{"compound": "Fe2Co(010) slab", "space_group": "Fmmm", "system": "film thickness 6.0 Å", "method": "DFT (PBEsol)", "electronic density of states near the Fermi level (within about 0.2 eV) [states/eV per atom]": 0.889, "spin polarization near the Fermi level [%]": -56.13, "highest spin moment of any atom [Bohr magnetons]": 2.684}
{"compound": "AlBAsSb", "space_group": "R3m", "method": "r2SCAN meta-GGA", "electronic density of states near the Fermi level (within about 0.2 eV) [states/eV per atom]": 0.161, "average band velocity magnitude at EF [10⁵ m/s]": 3.921}
{"compound": "CuAuSn(001) slab", "space_group": "I4/mmm", "system": "film thickness 6.5 Å", "method": "DFT (PBEsol)", "remark": "doubtful", "electronic density of states near the Fermi level (within about 0.2 eV) [states/eV per atom]": 0.321}
{"compound": "niobium disulfide (NbS2)", "space_group": "R-3m", "system": "2D sheet, layer number N = 1", "method": "DFT-LDA", "electronic density of states near the Fermi level (within about 0.2 eV) [states/eV per atom]": 0.602}
{"compound": "RuCoZnGe", "space_group": "F-43m", "system": "(110) surface, 8.2 Å film", "method": "DFT (PBE)", "electronic density of states near the Fermi level (within about 0.2 eV) [states/eV per atom]": 0.910}
{"compound": "manganese disulfide (MnS2)", "space_group": "Pa-3", "system": "(001) slab, film thickness 5.4 Å", "method": "DFT (PBEsol)", "electronic density of states near the Fermi level (within about 0.2 eV) [states/eV per atom]": 0.297, "spin polarization near the Fermi level [%]": -93.41, "highest spin moment of any atom [Bohr magnetons]": 2.650}
{"compound": "MoSiO4(100) slab", "space_group": "Cmmm", "system": "film thickness 12.7 Å", "method": "DFT (PBE)", "electronic density of states near the Fermi level (within about 0.2 eV) [states/eV per atom]": 0.187}
{"compound": "LaErO3", "space_group": "P3m1", "method": "r2SCAN meta-GGA", "electronic density of states near the Fermi level (within about 0.2 eV) [states/eV per atom]": 1.115, "spin polarization near the Fermi level [%]": -100, "highest spin moment of any atom [Bohr magnetons]": 2.929, "expt.": "LaErO3 (Pnma): ordered moment = 6.34 μB (for Er, 1.5 K)"}
{"compound": "CoPdGeSi(100) slab", "space_group": "P2_1", "system": "film thickness 9.4 Å", "method": "DFT (PBEsol)", "electronic density of states near the Fermi level (within about 0.2 eV) [states/eV per atom]": 0.488}
{"compound": "LiIn2(0001) slab", "space_group": "P-3m1", "system": "film thickness 7.2 Å", "method": "PBE+D3(BJ)", "electronic density of states near the Fermi level (within about 0.2 eV) [states/eV per atom]": 0.417}
{"compound": "Pt2Mo-type VNi2(001) slab", "system": "film thickness 18.8 Å", "method": "DFT (PBE)", "electronic density of states near the Fermi level (within about 0.2 eV) [states/eV per atom]": 1.089}
{"compound": "HfTi3N2", "space_group": "Amm2", "system": "(010) surface, 13.9 Å film", "method": "DFT (PBEsol)", "electronic density of states near the Fermi level (within about 0.2 eV) [states/eV per atom]": 0.691}
{"compound": "TaW", "system": "(100) slab, t ≈ 11 Å, outermost Ta atoms replaced with Ti", "method": "DFT-LDA", "electronic density of states near the Fermi level (within about 0.2 eV) [states/eV per atom]": 1.087}
{"compound": "Ti3Sn(001) slab", "space_group": "Cmcm", "system": "film thickness 9.5 Å", "method": "DFT (PBE)", "electronic density of states near the Fermi level (within about 0.2 eV) [states/eV per atom]": 1.431}
{"compound": "WMo", "system": "(100) film, about 8 Å thick", "method": "DFT (PBE)", "electronic density of states near the Fermi level (within about 0.2 eV) [states/eV per atom]": 1.345}
{"compound": "Hf2TiC3(001) slab", "space_group": "Immm", "system": "film thickness 14.3 Å", "method": "DFT (PBEsol)", "electronic density of states near the Fermi level (within about 0.2 eV) [states/eV per atom]": 0.271}
{"compound": "orthorhombic palladium monosilicide(010) slab", "system": "film thickness 5.2 Å", "method": "DFT (PBE)", "electronic density of states near the Fermi level (within about 0.2 eV) [states/eV per atom]": 0.387}
{"compound": "ScAg2", "system": "(001) film, about 14 Å thick", "method": "DFT (PBEsol)", "electronic density of states near the Fermi level (within about 0.2 eV) [states/eV per atom]": 0.719}
{"compound": "marcasite-type copper diselenide(100) slab", "system": "film thickness 9.9 Å", "method": "DFT (PBEsol)", "electronic density of states near the Fermi level (within about 0.2 eV) [states/eV per atom]": 0.583}
{"compound": "WCu(110) slab", "space_group": "P4/mmm", "system": "film thickness 3.7 Å", "method": "DFT (PBEsol)", "electronic density of states near the Fermi level (within about 0.2 eV) [states/eV per atom]": 0.586}
{"compound": "Ti2Mo2CN(100) slab", "space_group": "Imm2", "system": "film thickness 8.4 Å", "method": "r2SCAN meta-GGA", "electronic density of states near the Fermi level (within about 0.2 eV) [states/eV per atom]": 0.670}
{"compound": "TiFeB2(100) slab", "space_group": "Pmn2_1", "system": "film thickness 7.5 Å", "method": "DFT (PBE)", "remark": "not the ground state", "electronic density of states near the Fermi level (within about 0.2 eV) [states/eV per atom]": 0.558, "spin polarization near the Fermi level [%]": -9.46, "highest spin moment of any atom [Bohr magnetons]": 1.234}
{"compound": "VNbO4(100) slab", "space_group": "I-4m2", "system": "film thickness 3.9 Å", "method": "DFT (PBEsol)", "electronic density of states near the Fermi level (within about 0.2 eV) [states/eV per atom]": 0.469, "spin polarization near the Fermi level [%]": 79.37, "highest spin moment of any atom [Bohr magnetons]": 1.367}
{"compound": "aluminum diboride (AlB2)", "system": "(11-20) slab, t ≈ 8 Å, outermost Al atoms replaced with W", "method": "WC", "electronic density of states near the Fermi level (within about 0.2 eV) [states/eV per atom]": 0.238}